Computed values

1. Zn-Hf co-doped wurtzite AlN with 8.33% Zn and 8.33% Hf on the cation sites, (0001) film, +3% biaxial strain, one Al40Zn4Hf4N48 SQS: r²SCAN (remark: not checked against measurements) stiffened longitudinal acoustic velocity along c 8.40 km/s
2. Zn-Mo co-doped wurtzite AlN with 12.5% Zn and 4.17% Mo on the cation sites, fully relaxed Al40Zn6Mo2N48 supercell, one special quasi-random structure: r²SCAN stiffened longitudinal acoustic velocity along c 9.59 km/s
3. Ca-Hf co-doped wurtzite GaN with 16.7% Ca and 16.7% Hf on the cation sites, (0001) film, 0% biaxial strain, one Ga32Ca8Hf8N48 SQS: LDA (remark: not checked against measurements) stiffened longitudinal acoustic velocity along c 6.10 km/s
4. wurtzite ZnO with Na on 4.17% of the cation sites and Al on 4.17% of the cation sites, stress-free, one quasi-random Zn44Na2Al2O48 cell: r²SCAN (remark: not checked against measurements) stiffened longitudinal acoustic velocity along c 6.47 km/s
5. wurtzite AlN with Si on 6.25% of the cation sites and compensating vacancies on 2.08% of the cation sites, stress-free, one quasi-random Al44Si3N48 cell: HSE06 stiffened longitudinal acoustic velocity along c 11.05 km/s
6. scandium-doped wurtzite AlN (8.33% of cation sites), (0001) film, -2% biaxial strain, one Al44Sc4N48 SQS: GGA-PBEsol (remark: not checked against measurements) stiffened longitudinal acoustic velocity along c 10.61 km/s
7. wurtzite AlN:Ge with 6.25% cation-site substitution and 2.08% of cation sites vacant for charge compensation, fully relaxed Al44Ge3N48 supercell, one special quasi-random structure: GGA-PBEsol stiffened longitudinal acoustic velocity along c 10.33 km/s
8. indium-doped wurtzite GaN (25% of cation sites), fully relaxed Ga36In12N48 supercell, one special quasi-random structure: HSE06 (remark: not checked against measurements) stiffened longitudinal acoustic velocity along c 7.43 km/s